Formula & Space group & Method & Bulk modulus B [GPa] \\
\hline
BiSbTe$_{3}$ & R3m, no. 160 & PET-MAD-S 1.6+D3(BJ) (machine-learned potential) & 28 \\